{"compound": "La3In5O12", "space_group": "Ia-3d", "method": "DFT-r2SCAN", "B/G": 2.47, "speed of longitudinal sound waves [km s⁻¹]": 5.55, "transverse sound velocity [km s⁻¹]": 2.85, "average sound velocity [km s⁻¹]": 3.19, "Debye temperature (Θ_D) [K]": 385, "minimal lattice thermal conductivity (k_min) [W/m-K]": 1.0}
{"compound": "Heusler Rh2MnSn", "space_group": "Fm-3m", "method": "DFT-r2SCAN", "interband contribution to ε_2 at 3 eV": 11, "interband contribution to ε_2 at 5 eV": 10}